Computed values

Q: What does r2SCAN+rVV10 give for Ag2IrF8 (No. 12)?
A: The elastic constant (C46) is -0.3 GPa.

Task: estimate the r2SCAN+rVV10 result for CoIrBi6 (No. 12).
Answer: volume 27.3 Å³ per atom